When Fe6InPb5 (Imm2) is calculated with PBEsol, the volume per atom is 18.7 Å^3/atom.

We ran PBEsol on BaCaMg (P4/nmm) and found that its C33 is 23.42 GPa, its C44 is 14.27 GPa, its free-carrier plasma energy averaged over all directions is 2.980 eV, its free-carrier plasma energy in the ab plane is 3.251 eV, its c-axis unscreened plasma energy is 2.348 eV and its orientation-averaged ρλ product is 21.31 10⁻¹⁶ Ω m².

We ran HSE06 on MgSc2Ag (Fm-3m) and found that its formation enthalpy is -0.14 eV/atom.

When Sc3GaInN5 (Imm2) is calculated with PBEsol, the hole effective mass (harmonic mean over directions) is 0.510 m₀ and the highest Γ-point phonon frequency of the simulation cell is 638.0 cm-1.

When Ni3AuIn4 (Im-3m) is calculated with LDA, the density of electronic states g(E) within roughly 0.2 eV on either side of the Fermi level is 0.365 states/eV per atom.

When Ca2LaNbO6 (R3) (-1% (0001) biaxial strain) is calculated with PBEsol (remark: without LO-TO splitting), the maximum zone-center phonon frequency (no LO-TO splitting) is 720 cm-1.

We ran HSE06 on Li2HgSnSeTe3 (Cm) (uniaxial strain ∥ [010]: +2.4%) and found that its largest Se–ligand distance in the first coordination shell is 2.762 Å and its mean ε_trans is -0.767 %.

When GeSiCSn (R3m) is calculated with LDA, the volume per atom is 17.7 Å^3/atom.